Computed values

| formula | space group | system | theory | adsorption energy E_ads of CO calculated with the HSE06 hybrid functional [eV] |
|---|---|---|---|---|
| PbUF₆ | Fm3̄m, #225 | (100) facet | the study of adsorption in HSE06 (starting from r²SCAN+rVV10's structures) | -0.05 |
| YBiTe₃ | R3̄m, #166 | (0001) facet, slab: large | the study of adsorption in HSE06 (starting from r²SCAN+rVV10's structures) | 0.02 |
| PtAu₃Ga₈ | Pm3̄m, #221 | (110) facet | the study of adsorption in HSE06 (starting from r²SCAN's structures) | -0.93 |
| Ag₂CdGeTe₂Se₂ | C2, #5 | (101) facet, slab: large | the study of adsorption in HSE06 (starting from r²SCAN+rVV10's structures) | -0.13 |